First-principles data

r2SCAN+rVV10 run on amorphous SiO2 with a surface OH density of 4.1 nm⁻², F atom (in a molecule with no bond to the surface; bonded to Cl; accepting an H bond from O; one of 2 alike) of intact adsorbed ClF3, coverage 0.69 per nm² (remark: one small patch, and a learned potential made the glass; the surface is metastable, as it has a lower form) finished: r(F-Cl) = 1.80 Å, H···A hydrogen-bond length (accepted from O) = 1.77 Å, z coordinate relative to the highest non-hydrogen atom of the slab without adsorbate = -1.1 Å
HSE06 ΔSCF on r2SCAN geometries run on amorphous InGaZnO4, Zn atom (neighbours O at 1.95, 1.99, 2.04 and 2.09 Å; nearest metal Ga at 2.78 Å; 2.13 Å from the defect) at an O vacancy (charge +2; the missing O was bonded to 1 Ga and 3 Zn; nearest metals Zn at 2.1 Å, Zn at 2.6 Å, Zn at 2.7 Å, Ga at 2.9 Å and In at 3.5 Å) (remark: not checked against measurements; a learned potential made the glass; without the cell's charged background, about 0.2 eV higher per unit of positive charge) finished: ΔE_B(Zn 2p) with respect to the pristine-film Zn average = 0.67 eV
transition-state theory on optB88-vdW//r2SCAN+rVV10 run on clean (0001) surface of ruthenium, reaction HfCl4 → HfCl3* + Cl* at a full inhibitor layer of benzenethiol (bound by PhSH → C6H5* + S* + ½ H2; 1.9 per nm²), less one molecule per cell,, 1.57 nm² cell, gas at 10 Pa (remark: not checked against measurements; the product can fall back, so it assumes a further step that takes 1 s; with estimated vibrations) finished: lg(r_net / s⁻¹) per site, competing pathways excluded, T = 150 °C = 0.9, lg(r_net / s⁻¹) per site, competing pathways excluded, T = 250 °C = 0.8, lg(r_net / s⁻¹) per site, competing pathways excluded, T = 350 °C = 0.8